With rev-vdW-DF2, we obtain for MoIr2 [I41/amd] an electronic DOS in a window of about ±0.4 eV centered on the Fermi energy of 0.740 states/eV per atom.

With LDA, we obtain for Mo3Ti (010) [P2_1/m, #11] (thickness t = 4.4 Å) an electronic DOS in a window of about ±0.2 eV centered on the Fermi energy of 1.469 states/eV per atom.

Calculations on MgRh5Ta4 [P4/mmm, #123] with r2SCAN+SOC yield an electronic DOS in a window of about ±0.2 eV centered on the Fermi energy of 0.762 states/eV per atom.

Calculations on Cs2I6Th [P-3m1, #164] with PBEsol yield an elastic stiffness coefficient c13 of 4.60 GPa, an elastic stiffness coefficient c33 of 15.90 GPa, an elastic stiffness coefficient c44 of 1.14 GPa and a Voigt-Reuss-Hill Poisson ratio ν_VRH of 0.347.